Q: What does r²SCAN on r²SCAN+rVV10 geometries give for a surface Hf atom (bonded to 5 O and N, and to F of the adsorbate; 1.3 Å below the adsorbate-free surface's top heavy atom) beside reacted NF3 (split into F2N (on N) and F (on Hf)) on aminated (001) surface of monoclinic HfO2 with 3.8 bridging NH2 and 3.8 bridging OH groups per nm² (adsorption density 0.95 nm⁻²) (remark: the surface is metastable, as it has a lower form; other products may be lower)?
A: The ground-state partial charge on Hf from Bader analysis is 2.63 e and the Bader atomic charge q(Hf) in the core-hole final state, hole charge counted is 2.78 e.